DFT results

1. ordered GaP0.25As0.75 [Amm2]: PBEsol volume 22.0 Å³ per atom